rMS-RPBEl run on Y2Pt3PdGa4 (C222, No. 21), Ge substituting for Ga (site 2 of 3), site fraction 1/12 finished: electronic density of states near the Fermi level (within about 0.4 eV) = 0.497 states/eV per atom